First-principles data

Calculations on Ba1 Mn1 S3 (P63/mmc, no. 194) (non-spin-polarized) with PBEsol (remark: doubtful: it includes the strain energy of another functional's geometry) yield an energy relative to the ferromagnetic start of 595.7 meV per Mn atom. Calculations on Mn1 O2 (Pa-3, no. 205) (non-spin-polarized) with PBE+U (remark: doubtful: it includes the strain energy of another functional's geometry) yield an energy relative to the ferromagnetic start of 2824 meV per Mn atom. Calculations on Mn6AlBSb (P-6) (no spin) with SCAN (remark: doubtful: it includes the strain energy of another functional's geometry) yield an energy relative to the ferromagnetic start of 616.6 meV per Mn atom. Calculations on Mn1 O4 S1 (Cmcm, no. 63) (non-spin-polarized) with PBE+U (remark: doubtful: it includes the strain energy of another functional's geometry) yield an energy relative to the ferromagnetic start of 4666 meV per Mn atom. Calculations on Br3 La3 Mn1 (Pm-3m, no. 221) (non-spin-polarized) with PBE (remark: doubtful) yield an energy relative to the ferromagnetic start of 299.3 meV per Mn atom. Calculations on As1 Mn2 (P4/nmm, no. 129) (non-spin-polarized) with r2SCAN (remark: doubtful: it includes the strain energy of another functional's geometry) yield an energy relative to the ferromagnetic start of 757.0 meV per Mn atom. Calculations on L12 MnZn3 (Pm-3m, no. 221) (non-spin-polarized) with PBEsol (remark: doubtful: it includes the strain energy of another functional's geometry) yield an energy relative to the ferromagnetic start of 378.6 meV per Mn atom. With r2SCAN, we obtain for Mg1 Mn4 O8 (R-3m, no. 166) (non-spin-polarized) (remark: doubtful: it includes the strain energy of another functional's geometry) an energy relative to the ferromagnetic start of 1576 meV per Mn atom. Calculations on Mg1 Mn2 Se4 (Fd-3m, no. 227) (non-spin-polarized) with PBE (remark: doubtful: it includes the strain energy of another functional's geometry) yield an energy relative to the ferromagnetic start of 786.0 meV per Mn atom. With PBEsol+U, we obtain for Ba1 Mn1 O3 (P63mc, no. 186) (non-spin-polarized) (remark: doubtful: it includes the strain energy of another functional's geometry) an energy relative to the ferromagnetic start of 2013 meV per Mn atom. With LDA, we obtain for Cl6 K3 Mn1 Na1 (R-3c, no. 167) (non-spin-polarized) an energy relative to the ferromagnetic start of 1633 meV per Mn atom. Calculations on CdMnSeTe (R3m) (spins alternating (10-11) planes) with PBE (remark: doubtful: it includes the strain energy of another functional's geometry) yield an energy relative to the ferromagnetic start of -44.35 meV per Mn atom. Calculations on Bi1 Mn1 (P63/mmc, no. 194) (opposite spins on successive (0001) layers) with RPBE (remark: doubtful: it includes the strain energy of another functional's geometry) yield an energy relative to the ferromagnetic start of 151.8 meV per Mn atom. Calculations on Ca6 Mn1 N5 (P63/mcm, no. 193) (opposite spins on successive (0001) layers) with PBE (remark: doubtful: it includes the strain energy of another functional's geometry) yield an energy relative to the ferromagnetic start of -3.01 meV per Mn atom. With TPSS, we obtain for Al1 C1 Mn3 (Pm-3m, no. 221) (non-spin-polarized) (remark: doubtful: it includes the strain energy of another functional's geometry) an energy relative to the ferromagnetic start of 187.8 meV per Mn atom. Calculations on D023 MnPd3 (opposite spins on successive (110) layers) with PW91 (remark: doubtful: it includes the strain energy of another functional's geometry) yield an energy relative to the ferromagnetic start of -19.99 meV per Mn atom.